First-principles data

* bare (010) β-Ga<sub>2</sub>O<sub>3</sub>, surface Ga atom (bonded to 5 O; 1.6 Å below the adsorbate-free surface's top heavy atom) beside reacted SiH(NMe2)3 (split into C4H12N2Si (on Ga and O), H (on Ga) and C2H6N (on Ga)), adsorbed at a surface density of 0.73 × 10¹⁴ per cm²: r2SCAN+rVV10 (remark: the surface is metastable, as it has a lower form; other products may be lower) minimum bond distance r<sub>min</sub>(Ga–O) 1.80 Å, maximum bond distance r<sub>max</sub>(Ga–O) 2.20 Å